Calculations on a polar o-phase (Pca21) HfO2 (011) film with 4 layers of metal ions and vacuum on both sides (polar axis c, 1×2 cell, with 1 × (O²⁻ added on the positive face and O²⁻ taken off on the negative face) per 74 Å² cell, faces named by its polarization as cut) with HSE06 on r2SCAN+rVV10 geometries (remark: not checked against measurements; the film left that phase as it relaxed, and what it became depends on the search) yield a slab energy in excess of the bulk crystal divided by the total area of both surfaces of 1.419 J/m^2, an energy difference E − E_m (m: bulk monoclinic P21/c phase) of 894.7 meV per cation, a ΔE per added surface charge pair vs. the bare slab (ΔE < 0 is favorable) of -2.720 eV and a vacuum level (VL) offset of the +P face with respect to the −P face of 0.85 eV.